formula	symmetry	case	functional	result
SrLa2Te4	I-42d	-	Boltzmann equation in r²SCAN+rVV10	share of the lattice thermal conductivity that is tunnelling between modes at 300 K by the Boltzmann equation in r2SCAN 13.86 %; ratio of the best direction's lattice thermal conductivity to the worst's at 300 K by the Boltzmann equation in r2SCAN 1.06; lattice thermal conductivity in its worst direction at 300 K by the Boltzmann equation in r2SCAN 1.28 W/(m K); mean width of the phonons, as a share of their frequency, at 300 K by the Boltzmann equation in r2SCAN 1.50 %; mean lattice thermal conductivity at 300 K by the Boltzmann equation in r2SCAN 1.30 W/(m K)
Sr₃Al₂P₄	C2/c, monoclinic	wavelength: 355, thickness: 2000, diameter: 50, bias: 3, gap: HSE06, bands: semilocal	a photodiode's simulation (drift-diffusion, with HSE06's gap and AMSET on r²SCAN's bands)	photodiode bandwidth 1.98 GHz; quantum efficiency at 355 nm 100 %; bandwidth-efficiency product 1.98 GHz; saturation current density 129.6 A/cm²